r²SCAN gives an O atom (of a hydroxyl; neighbours Zn at 1.96 Å (which has 4 O), Zn at 2.10 Å (4 O), Zn at 2.20 Å (5 O); H at 0.966 Å; 0.97 Å from the defect) at interstitial H (charge -1; as a hydroxyl; nearest metals Zn at 2.5 Å, Zn at 2.5 Å, Zn at 2.7 Å, Zn at 3.2 Å and Zn at 3.6 Å) in a-InGaZnO₄ at a low density of 5.53 g/cm³ (remark: such values missed their lab check; a learned potential made the glass; it may ionize in a larger cell; metals trap two of the electrons, and in HSE06 such forms are almost never as stable as charge +1; includes a lasting rearrangement of the glass) a nuclear quadrupole coupling constant C_Q of ¹⁷O of -6.74 MHz and an asymmetry ηQ of the quadrupole coupling tensor of 0.09.